Calculated properties

According to r2SCAN, AgMnTe2 (R-3m) has a nearest-neighbour Mn–Te distance of 2.84 Å and a nearest-neighbour Ag–Te distance of 2.98 Å.

According to r2SCAN, K5H4Cl (R-3m) has a nearest-neighbour K–H distance of 2.87 Å and a nearest-neighbour K–Cl distance of 3.07 Å.